First-principles data

the gas-phase dissociative ionization e⁻ + CH2BrI → CHBrI⁺ + H + 2 e⁻ was studied in PBE0-D3(BJ)//ωB97X-D3(BJ), where its reaction threshold energy from thermochemistry at 0 K equals 11.90 eV.